Calculated properties

Crystal & Case & Method & Remark & Electron affinity (face with the higher vacuum level) [eV] & Electron affinity (face with the lower vacuum level) [eV] \\
\hline
a free-standing (101) film of 5 cation layers cut from tetragonal (P42/nmc) Hf0.5Zr0.5O2 & indexed on a 3.6 × 3.6 × 5.2 Å cell, Hf and Zr in alternate planes, with 1 × (3 O replaced by 2 N) on each face per 45 Å² cell & r2SCAN+rVV10 & not checked against measurements; it may have no barrier to the lower form; only metastable; the k-mesh can miss a band edge & 2.59 & 2.24 \\